crystal & symmetry & system & functional & remark & result \\
\hline
LiCu$_2$PSe$_4$ & I-4, No. 82 & - & DFT-PBEsol & - & B$_0$ 56 GPa \\
KMo$_6$S$_{12}$ & P-1, No. 2 & - & DFT-r2SCAN & - & crystal density 3.69 g/cc; ΔE vs. competing phases 94 meV/atom; cohesive energy E$_c$ 4.61 eV per atom; Fermi-level density of states 0.31 per eV per atom \\
Th$_3$Te & Cmcm, No. 63 & - & DFT-r2SCAN & - & formation enthalpy -0.5 eV per atom \\
LiGeO2F & C2/m & - & G0W0 with spin-orbit coupling & - & calculated electronic band gap 5.5 eV \\
Ta5Ag & C2/m & (001) surface & DFT-r2SCAN & - & WF 4.0 eV \\
Rb$_2$Ta$_2$WTeO$_{12}$ & C2/m, No. 12 & - & DFT-HSE06 & - & calculated direct gap E$_g$^dir 4.66 eV; crystal density 6.29 g/cc; ΔE vs. competing phases 4 meV/atom \\
BST50 & R3m, No. 160 & (11-20) face & DFT-r2SCAN & - & specific surface energy 1.2 J/m2 \\
NaLiAl$_3$SbTe$_4$ & Imm2, No. 44 & - & r2SCAN+rVV10 & - & crystal density 3.96 g/cc; ΔE vs. competing phases 37 meV/atom; cohesive energy E$_c$ 3.35 eV per atom \\
CsLuZn2Te4 & P-3m1 & - & r2SCAN+rVV10 & - & G-modulus 20 GPa; E 51 GPa \\
Ni$_3$Cu$_6$Ag$_2$Au$_2$Al$_6$ & I4/mmm, No. 139 & (001) face, slab: large & DFT-r2SCAN & - & O adsorption energy (r2SCAN) 1.63 eV \\
VCr$_2$B$_4$ & Immm, No. 71 & spin-unpolarized & DFT-r2SCAN & - & G-modulus 244 GPa; E 580 GPa \\
Ta2NbW5Os & C2/m & - & DFT-r2SCAN & - & B$_0$ 286 GPa \\
Ti$_7$AgGa$_2$ & P4/mmm, No. 123 & - & DFT-PBEsol & - & formation enthalpy -0.3 eV per atom \\
HfSnO3 & P21/c & - & DFT-HSE06 & - & calculated direct gap E$_g$^dir 3.09 eV; bandgap calculated with spin–orbit coupling (SOC) 2.93 eV \\
TiPd$_3$Cu$_2$ & P-3m1, No. 164 & - & DFT-r2SCAN & - & mean atomic volume 14 Å3/atom \\
Ba$_6$Ti$_4$Nb$_4$O$_{19}$ & Fmm2, No. 42 & temperature: 1000, phases: crystal & DFT-r2SCAN & - & AIMD crystal volume at 1000 K 14.18 Å3/atom \\
Hg$_{14}$CdTe$_{15}$ & Pm, No. 6 & - & r2SCAN+rVV10 & - & total magnetic moment per atom 0.0 μB per atom \\
Zn$_2$PdO$_3$ & P4$_2$/mmc, No. 131 & (116) face & DFT-r2SCAN & - & specific surface energy 1.2 J/m2 \\
K$_3$Gd(BO$_3$)$_2$ & Pnma, No. 62 & - & DFT-r2SCAN & - & crystal density 3.69 g/cc; ΔE vs. competing phases -46 meV/atom; cohesive energy E$_c$ 5.67 eV per atom \\
Zr6HgAl6C9Sb2 & P-3m1 & - & r2SCAN+rVV10 & with spin-orbit coupling & ΔE vs. competing phases 31 meV/atom \\
LaSc$_{18}$Hf$_5$N$_{24}$ & P-3m1, No. 164 & - & DFT-r2SCAN & - & total magnetic moment per atom 0.0 μB per atom \\
Cs$_2$BaCaH$_6$ & Fm-3m, No. 225 & - & DFT-HSE06 & - & calculated electronic band gap 3.6 eV \\
MnAl$_{30}$GeO$_{48}$ & P1, No. 1 & - & PBE0 & the magnetic order is undecided & max. atomic moment 4.06 μ_B; μ$_{0M}$ 0.09 T \\
Cu$_{17}$GaP$_9$ & I-4m2, No. 119 & - & DFT-r2SCAN & - & G-modulus 48 GPa; E 127 GPa \\